Task: estimate the PET-MAD-S 1.6+D3(BJ) (machine-learned potential) result for Rb4ClBr3 (Pm-3m).
Answer: cell volume per atom 39.3 A^3/atom

Q: What does SCAN give for tetragonal RuPt₂Zn (P4/mmm)?
A: The cell volume per atom is 14.0 A^3/atom.

Task: estimate the MACE-MPA-0 (machine-learned potential) result for Sr2AgMg (P4/mmm).
Answer: cell volume per atom 33.8 A^3/atom

Task: estimate the MS1 result for SrPd2SiP (I4mm).
Answer: cell volume per atom 17.9 A^3/atom